Calculated properties

## Al4CuIr3 (#10)
MACE-MPA-0 (machine-learned potential) results
bulk modulus: 201 GPa

## MnCo2In (Fm-3m)
HSE06 hybrid DFT results
remark: doubtful
bulk modulus: 88 GPa

## IrLa3Mg3Pd2 (#189)
PET-OMat-S (machine-learned potential) results
bulk modulus: 63 GPa

## Co4GeHfZn2 (#123), cell parameters taken from HfRu4Zn2Ge
r2SCAN meta-GGA results
bulk modulus: 14 GPa